Simulation summary

MgRhSi2 [Cmcm], (010) surface, 8.9 Å film | DFT (PBEsol) | electronic density of states near the Fermi level (within about 0.2 eV): 0.342 states/eV per atom